Computed values

PBEsol run on InGaAlN3 (indium gallium aluminum nitride) (space group No. 156) (remark: doubtful) finished: mean electronic relative permittivity = 6.799, long-wavelength refractive index (mean over directions) = 2.607
PBEsol run on Cs2Au2HfSe4 (space group C222) (remark: doubtful) finished: mean electronic relative permittivity = 6.579, long-wavelength refractive index (mean over directions) = 2.565
PBEsol run on Sr2Se3 (strontium selenide) (space group No. 2) (remark: doubtful) finished: mean electronic relative permittivity = 7.980, long-wavelength refractive index (mean over directions) = 2.825
PBEsol run on NaLi2YP2 (sodium lithium yttrium phosphide) (space group No. 164) (remark: doubtful) finished: mean electronic relative permittivity = 10.96, long-wavelength refractive index (mean over directions) = 3.310
PBEsol run on Rb2SiSb2 (space group Ibam) (remark: doubtful) finished: mean electronic relative permittivity = 7.992, long-wavelength refractive index (mean over directions) = 2.827
PBEsol run on InAlPAs (space group Pmm2), at 3 GPa (remark: doubtful) finished: mean electronic relative permittivity = 10.29, long-wavelength refractive index (mean over directions) = 3.208
PBEsol run on CuAlSiO4 (space group No. 82) (remark: doubtful) finished: mean electronic relative permittivity = 3.334, long-wavelength refractive index (mean over directions) = 1.826
PBEsol run on rutile hafnia (space group No. 136) finished: mean electronic relative permittivity = 4.723, long-wavelength refractive index (mean over directions) = 2.173, birefringence (extraordinary less ordinary index) = 0.134; vs observed: HfO2 (phase not stated): electronic permittivity = 4 (from refractive index squared), refractive index = 1.95 (infrared)
PBEsol run on CaB2Te4 (space group No. 87) (remark: doubtful) finished: mean electronic relative permittivity = 9.672, long-wavelength refractive index (mean over directions) = 3.110
PBEsol run on Sc3In2N5 (scandium indium nitride) (space group No. 71), +3% biaxial strain in the (100) plane (remark: doubtful) finished: mean electronic relative permittivity = 10.39, long-wavelength refractive index (mean over directions) = 3.224
PBEsol run on Ga2AlPAs2 (space group No. 44) (remark: doubtful) finished: mean electronic relative permittivity = 11.53, long-wavelength refractive index (mean over directions) = 3.396
PBEsol run on SbPS2Se2 (space group P1) (remark: doubtful) finished: mean electronic relative permittivity = 10.31, long-wavelength refractive index (mean over directions) = 3.211